Computed values

Crystal, Symmetry, System, Method, Result
Pb3MgSnS5, R3m, -, DFT-PBEsol, elastic stiffness c44 47.29 GPa; νH 0.284; polycrystalline longitudinal sound velocity 4.024 km/s; S-wave velocity of the polycrystalline material 2.211 km/s; Debye temperature from elastic wave velocities 255.6 K
YCuMnGe2, I-4m2, -0.75% uniaxial strain along [110], DFT-PBEsol, lowest Γ-point phonon frequency excluding acoustic modes (imaginary reported as negative) 107.5 cm^-1